When an H atom (neighbours Zn at 1.82 Å (which has 4 O); nearest O at 2.52 and 2.54 Å) with the most spin in its sphere at interstitial H (charge 0; as H on metal; nearest metals Zn at 1.8 Å, Ga at 2.7 Å, Zn at 2.8 Å, Ga at 3.1 Å and Ga at 3.2 Å) in a-InGaZnO₄ model prepared by cooling at 3 K/ps is calculated with HSE06 on r²SCAN geometries (remark: a learned potential made the glass; this form is never the stable one in HSE06), the ¹H isotropic hyperfine coupling constant is 1210 MHz, the smallest-magnitude eigenvalue of the ¹H hyperfine matrix is 1208 MHz, the principal ¹H hyperfine coupling constant of intermediate magnitude is 1210 MHz and the largest-magnitude eigenvalue of the ¹H hyperfine matrix is 1213 MHz.